DFT-PBEsol predicts that a Zr-for-Sc substitution (14-fold site) in Sc₂Pd (No. 227) (1 in 16) has a calculated energy gap between occupied and unoccupied states of 0.000 eV.

DFT-HSE06 gives ordered WTe₀.₇₅S₁.₂₅ (No. 8) a calculated band gap E_g of 1.2 eV.

MS-PBEl predicts that a vanadium-for-Ta substitution in TaRe₃S₄Te₄ (No. 160) (1 in 4) (remark: doubtful: it includes the strain energy of another functional's geometry) has an energy of substitution of 0.0 eV.

PET-OMAD-S (machine-learned potential) predicts that CaMg₅La₂ (No. 139) has a volume of 28 Å³ per atom.

DFT-r2SCAN predicts that Ta4VNi (Amm2) has a mean Ta–neighbor distance (8 nearest neighbors) of 2.761 Å.

HSE12s gives an ordered Sr₀.₅Ca₀.₅NbO₃(100) slab (No. 121) (5.6 Å film) a calculated band gap E_g of 0.0 eV.

DFT-PBEsol gives Fe substituting for Mn in MnAl12 (Im-3) (1 in 4) a density of states within about 0.4 eV of the Fermi energy of 0.304 states/eV per atom.

PET-MAD-S 1.6+D3(BJ) (machine-learned potential) predicts that a Na₂Li₂PbSb₂(101̄1) slab (No. 166) (8.4 Å film) has a surface energy of 0.6 J/m2.

DFT (LDA) predicts that a neutral Ti vacancy in TiN₃Cl₃ (No. 2) (28-atom cell, from the pure elements) (remark: doubtful: it includes the strain energy of another functional's geometry) has an E_f of 10.4 eV.

DFT-PBEsol gives Al substituting for Sn in Pd2Sn (Pnma) (1 in 8) an energy of substitution of -0.8 eV.

DFT-HSE06 gives Ba₂Au₂SnAs (No. 187) (remark: doubtful) a density of states within about 0.4 eV of the Fermi energy of 0.373 states/eV per atom.

DFT-HSE06 predicts that a SmNi₂B₂C(100) slab (No. 139) (7.2 Å film) has a calculated band gap E_g of 0.0 eV.

DFT-r2SCAN predicts that a Ca₂Ir₂Ga(100) slab (No. 71) (4.0 Å film) has an average nearest-neighbor distance ⟨d_NN⟩ of 2.610 Å, a z_max − z_min of the slab's atomic positions of 2.929 Å and a shortest interatomic distance of 2.408 Å.

DFT-r2SCAN gives a Cu₂InSn(100) slab (No. 59) (6.1 Å film) a surface energy of 1.0 J/m2.

DFT-r2SCAN predicts that a Re-for-Si substitution in stishovite (SiO₂) (1 in 16) has a lattice constant a of 4.208 Å, a lattice parameter c of 2.710 Å, a ⟨d_NN⟩ (dopant site, 6-fold coordination) of 1.946 Å and a relative change in mean atomic volume of 2.637 %.

DFT-HSE06 gives a neutral Cl vacancy (site 1 of 2) in KNa2YCl6 (R3) (30-atom cell) a calculated largest gap near E_F of 4.535 eV, a calculated energy gap between occupied and unoccupied states of 1.058 eV, a cell spin magnetic moment of 1 μB and a largest on-site spin moment of 0.138 μB.